First-principles data

Compound  Symmetry  Theory  Remark  ΔE_f [eV/atom]
CsBiSTe  R3m  RPA@r2SCAN  -  -0.8
MnPd2In  Fm-3m  hybrid DFT (HSE06)  -  -0.7
Mg5NbO6  C2/m  AM05  -  -2.3
Fr₂KYI₆  Fm3̄m  DFT (r2SCAN)  -  -1.9
HfSeH₂  Pmn2₁  MACE-MPA-0 (machine-learned potential)  -  -0.8
Ga2Al2AsP3  P3m1  hybrid DFT (HSE06)  doubtful: it includes the strain energy of another functional's geometry  -0.6
LiCuGa₂SeS₃  Cm  DFT (r2SCAN)  -  -0.9
ordered Ca₂ZnSb₀.₅As₀.₅Bi  Cm  DFT (r2SCAN)  -  -0.9
Pt₂Ag₂Zn  I4/mmm  DFT (LDA)  -  -0.2
stannite BeCu2SnSe4  I-42m  PET-OMAD-S (machine-learned potential)  -  -0.4
YScAg2  Fm-3m  PET-OMat-S (machine-learned potential)  -  -0.3
Cd₃STe₂  P3̄m1  DFT (r2SCAN)  -  -0.5
Sr₂PtZn₃  R3̄m  r2SCAN+SOC  -  -0.4
MgHf₃N₄  Pm3̄m  DFT (r2SCAN)  -  -1.9
Bi₂OTe₂  C2/m  DFT-PBEsol  doubtful: it includes the strain energy of another functional's geometry  -0.5
BaSr₂SnO  P4/mmm  DFT (r2SCAN)  -  -1.7
Hg₃S₂Te  I4̄m2  DFT-PBEsol  doubtful: two programs disagree under PBEsol  -0.1
YZr3  Pmm2  hybrid DFT (HSE06)  doubtful: it includes the strain energy of another functional's geometry  0.1
Ga6P3SbAs2  Cm  PBEsol+D3(BJ)  doubtful: it includes the strain energy of another functional's geometry  -0.2
Sn₅Si₂C  P3m1  SevenNet-0 (machine-learned potential)  doubtful: it relaxed to a cell whose proportions differ from the given one's by over 8%  0.4
Ta₃As  Pm3̄n  BEEF-vdW  -  -0.1
MgCuSi  P4/nmm  DFT (LDA)  -  -0.2
CsRb₂Bi  Fm3̄m  PBEsol+D3(BJ)  -  -0.5
BaTiAs2O8  C2/m  DFT (r2SCAN)  -  -2.3